non-crystalline In-Zn oxide of metal composition In:Zn = 5:1, In atom (bonded to 6 O; to 5 O without the defect; 3.88 Å from the defect) at an O vacancy holding one H (charge +1; as H on metal; the missing O was bonded to 3 In and 1 Zn; nearest metals In at 1.8 Å, In at 2.0 Å, Zn at 2.2 Å, In at 2.4 Å and In at 3.4 Å) | r2SCAN (remark: not checked against measurements; a learned potential made the glass; includes a lasting rearrangement of the glass; without the cell's charged background, about 0.2 eV higher per unit of positive charge; with the core hole its sign may differ) | initial-state chemical shift of the In 1s binding energy from its mean in the defect-free film 0.01 eV | In 1s binding energy shift without final-state effects, relative to the same atom in the absence of the defect 0.24 eV
amorphous indium gallium zinc oxide with an atomic ratio of In:Ga:Zn = 4:1:1, In atom (neighbours O at 2.07, 2.13, 2.17, 2.18, 2.33 and 2.45 Å; nearest metal Ga at 3.00 Å; 3.94 Å from the defect) at interstitial H (charge +1; as a hydroxyl; nearest metals Ga at 2.3 Å, Ga at 2.6 Å, In at 2.7 Å, Zn at 3.2 Å and In at 3.2 Å) | r2SCAN (remark: not checked against measurements; a learned potential made the glass; without the cell's charged background, about 0.2 eV higher per unit of positive charge; with the core hole its sign may differ) | initial-state chemical shift of the In 1s binding energy from its mean in the defect-free film 0.29 eV | In 1s binding energy shift without final-state effects, relative to the same atom in the absence of the defect 0.23 eV
non-crystalline In-Ga oxide of metal composition In:Ga = 2:1, In atom (bonded to 5 O; to 6 O without the defect; 3.84 Å from the defect) at interstitial H (charge -1; as a hydroxyl; nearest metals In at 2.4 Å, In at 2.5 Å, In at 2.5 Å, In at 2.9 Å and Ga at 3.2 Å) | r2SCAN (remark: not checked against measurements; a learned potential made the glass; it may ionize in a larger cell; metals trap two of the electrons, and in HSE06 such forms are almost never as stable as charge +1; includes a lasting rearrangement of the glass; without the cell's charged background, about 0.2 eV higher per unit of positive charge; with the core hole its sign may differ) | initial-state chemical shift of the In 1s binding energy from its mean in the defect-free film 0.25 eV | In 1s binding energy shift without final-state effects, relative to the same atom in the absence of the defect 0.18 eV